Computed values

formula & theory & remark & n-type Schottky barrier height [eV] & p-type Schottky barrier height [eV] & measured \\
\hline
P6/mmm YbSi2(10-11) on P-4m2 AlInP2(100) [zincblende (110)] & r2SCAN+rVV10 with HSE06 band edges & this method failed a lab check: a barrier's change between two metals on one substrate & 1.31 & 0.88 & - \\
TiNi2Ga on 6H-SiC(0001) & r2SCAN with HSE06 band edges & this method failed its lab check & 0.68 & 2.23 & - \\
SiC (100) (F-43m) covered by MgAu (100) & r2SCAN+rVV10 with HSE06 band edges & this method failed a lab check: a barrier's change between two metals on one substrate & 0.61 & 1.61 & - \\
diamond (111)/In interface & r2SCAN with HSE06 band edges & this method failed its lab check & 4.06 & 1.23 & In on C (diamond): Schottky barrier for holes 0.81 eV ((001) face, hydrogen-terminated surface, I-V) \\